Hf$_2$TiS$_6$ [C2/m], sheet, 1 layer by vdW-DF-cx => E$_{vac}$ − E$_{VBM}$ 6.29 eV
Sn$_4$GeSeTe$_4$ [Cm], point defect Ge$_{Sn}^{0}$ (site 4 of 4), 30-atom cell by GGA-PBEsol => mean outward relaxation of the nearest neighbours around the defect -0.098 Å, displacement d$_{max}$ of the most displaced host atom 0.122 Å
FeCoPtNi(110) surface [P4mm], 3.7 Å film by EAM (force field) => E$_{surf}$ 2.36 J/m2
Ga$_2$PSb(11$\bar{2}$0) surface [R$\bar{3}$m], 7.4 Å film by GGA-PBE => density of states within about 0.2 eV of the Fermi energy 0.404 states/eV per atom
LaZn$_2$(110) surface [Imma], 9.8 Å film by GGA-PBEsol => E$_{surf}$ 1.18 J/m2
cubic aluminum trifluoride, point defect F$_{i}^{0}$, 32-atom cell, F-rich by BLYP (remark: doubtful: it includes the strain energy of another functional's geometry) => formation energy 1.53 eV
PtSeTe(11$\bar{2}$0) surface [P3m1], 9.8 Å film by GGA-PBEsol => ⟨d$_{NN}$⟩ 2.496 Å, extent of the slab's atomic coordinates along the surface normal 7.502 Å, shortest interatomic distance 2.429 Å
MgZnO2 [P3m1], (11-20) surface, 8.2 Å film by HSE06@PBE => calculated VBM–CBM gap 3.79 eV; vs experimental value: Mg0.5Zn0.5O (alloy): band gap 4.5 eV (film)